1. Mg2SnPbS2Se2 (No. 8), +2% axial strain in the [001] direction: DFT (r2SCAN) volume 23 A^3/atom